Simulation summary

Calculations on NiFePt2Ca4N2 [I4/mmm, No. 139] with DFT-PBEsol yield an energy of mixing from Ca2PtNiN and Ca2PtFeN in the P4/mmm structure of -29.31 meV/atom, a Poisson's ratio (Hill average) of 0.275, a longitudinal speed of sound in a polycrystal of 4.805 km/s, a transverse speed of sound in a polycrystal of 2.678 km/s and an elastic Debye temperature of 346.0 K.